Simulation summary

| compound | space group | case | method | remark | work function [eV] |
|---|---|---|---|---|---|
| NbMo2Al8 | - | film with its surfaces parallel to the (100) planes, around 14 Å in thickness, indices relative to the ordered structure's axes, outermost Al exchanged for Cu | HISS | - | 4.56 |
| (11-20)-oriented TaNbC surface | P3m1 | 4.7 Å thin film | DFT (LDA) | - | 3.79 |
| (1 0 0)-oriented Au2AgIn surface | I-4m2 | 6.1 Å thin film | hybrid DFT (HSE06) | - | 4.38 |
| Hf2TiTe6 | - | sheet | BLYP | - | 4.63 |
| PdZrWSe6 | - | Sb substituting for Se (site 4 of 6) in a sheet, 1 in 18 | DFT (r2SCAN) | doubtful | 5.47 |
| (1 1 0)-oriented Li2PtAl surface | F-43m | 12.7 Å thin film | DFT (r2SCAN) | - | 3.90 |
| MgGa2SiAs4 | I-42m | (100) surface, 11.5 Å film | DFT-PBEsol | - | 4.25 |
| (1 1 0)-oriented HfAg4Zn5 surface | P4/mmm | 4.3 Å thin film | hybrid DFT (HSE06) | - | 4.19 |
| (1 0 0)-oriented Ta2Ni3 surface | P4/nmm | 9.4 Å thin film | DFT (r2SCAN) | - | 4.22 |
| Sc2Pd2Ge3 | Cmcm | (110) surface, 7.8 Å film | MVS | - | 3.53 |
| Rh2PdZn3 | P4/mmm | (101) surface, 11.3 Å film | hybrid DFT (HSE06) | doubtful | 4.17 |
| (1 0 1)-oriented Nb2Pt surface | I4/mcm | 10.0 Å thin film | HISS | - | 4.38 |
| (0 0 1)-oriented Mg2YGa4 surface | C2/c | 8.7 Å thin film | DFT (r2SCAN) | - | 3.87 |
| TiIn | - | film with its surfaces parallel to the (001) planes, approximately 10 Å in thickness, {10-10}-oriented in the parent hexagonal frame, cadmium in place of the outermost indium | hybrid DFT (HSE06) | doubtful | 4.25 |
| (10-10)-oriented TiPdIn surface | P6_3/mmc | 4.0 Å thin film | hybrid DFT (HSE06) | - | 4.44 |
| (11-20)-oriented trigonal barium silicide surface | P-3m1 | 10.1 Å thin film | hybrid DFT (HSE06) | - | 3.00 |